Computed values

## hexagonal CaCuP in P6₃/mmc, (0001) in-plane biaxial strain of -1.5%
r2SCAN results
remark: doubtful
density of states within about 0.2 eV of the Fermi energy: 0.096 states/eV per atom